SiN<sub>2</sub> in Pa-3, Ag<sub>Si</sub> center, on 1 of 16 sublattice sites by LDA -> net spin moment of the cell 1 μB, largest spin moment on one atom 0.241 μB
V3CrMn in C2/c, Re substituting for Mn, 1 in 6 by HSE -> density of states within about 0.4 eV of the Fermi level 0.547 states/eV per atom
LiTiNO in Pmmn, neutral V<sub>N</sub> center, relative to the pure elements, supercell of 32 atoms by MACE-MPA-0 (machine-learned potential) -> defect formation energy 2.2 eV
Ag<sub>2</sub>Zn<sub>3</sub>Ga<sub>2</sub>(001) surface in C2/m, film thickness 6.5 Å by GGA-PBEsol -> work function 4.6 eV
pyroxene-type BiGaO<sub>3</sub>(001) surface, film thickness 19.8 Å by vdW-DF -> electron affinity 2.7 eV
KInTe<sub>2</sub>(100) surface in I4/mcm, film thickness 4.3 Å by GGA-PBEsol -> ionization energy 5.5 eV
BaTa6O16 in Amm2 by GGA-PBEsol -> computed widest gap near the Fermi level 2.292 eV, computed gap between filled and empty levels 2.292 eV
Mn<sub>2</sub>Fe<sub>4</sub>Ga<sub>2</sub>C in P4/mmm by PBEsol+DMFT -> largest lasting moment of a d shell in the paramagnet 2.168 μB, largest instantaneous moment of a d shell 2.778 μB